r2SCAN+U with independent particles and r2SCAN+U's gap predicts that Sr2TaVO6 (C2/m) (gap: own, wavelength: 589, thickness: 500) has an absorption coefficient at 589 nm of 0.04 per μm, a limiting solar efficiency of a film 500 nm thick of 12.5 % and an electronic permittivity by independent particles of 5.30.